- orthorhombic Sc<sub>3</sub>SiTeSe [Imm2]: WC (remark: doubtful: it includes the strain energy of another functional's geometry) energy of mixing ΔE<sub>mix</sub> (reference states: Sc<sub>3</sub>SiSe<sub>2</sub> and Sc<sub>3</sub>SiTe<sub>2</sub>, both in space group Immm) 21.14 meV atom⁻¹